PBEsol on r2SCAN geometries gives an excess Au atom in non-crystalline WN (geometry-optimized from the largest cavities, site average) (remark: not checked against measurements; a learned potential made the glass; an estimate, as the glass settled further at some sites) a solution energy (against bulk Au) of 0.97 eV.
HSE06-D3(BJ)//r2SCAN+rVV10 predicts that the etch step (*Ge)GeH(OH)2 + HF(g) → *GeH + GeHF(OH)2(g) (HF breaking the last Ge-Ge back bond) on Ge(111):H (1 H per top Ge) (supercell cross-section 1.25 nm²) (remark: not checked against measurements) has an adsorption energy before reaction (negative if bound) of -0.50 eV, a reaction energy (from the separated reactants to the separated products) of 0.12 eV, a reaction energy (from the separated reactants to the adsorbed products, before desorption) of -0.15 eV and a desorption energy of the gaseous product of 0.27 eV.